First-principles data

At the r2SCAN on HSE06 geometries level, interstitial Ni in monoclinic HfO2 (P21/c) (charge -1, spin 1/2, about C1 symmetry, nucleus: Hf with 7 O at 2.10 to 2.29 Å and 1 Ni at 2.61 Å, 2.61 Å from the atom with the most spin) (remark: hardly checked against measurements for such a metal; this charge is never the stable one; the orbital term is left out, and may be large; the isotropic part lacks core polarization) shows an A_iso(¹⁷⁷Hf) of -8.21 MHz and a dipolar ¹⁷⁷Hf hyperfine coupling constant T (A∥ = a_iso + 2T) of 0.14 MHz.
According to HSE06, B on Si's site in HfSiO4 (I41/amd) (charge +1, spin 1, about C2v symmetry, nucleus: Hf with 8 O at 2.11 to 2.28 Å, 3.99 Å from the atom with the most spin) (remark: a lower, rearranged state exists; the isotropic part lacks core polarization) has an A_iso(¹⁷⁷Hf) of -4.94 MHz and a dipolar ¹⁷⁷Hf hyperfine coupling constant T (A∥ = a_iso + 2T) of 0.50 MHz.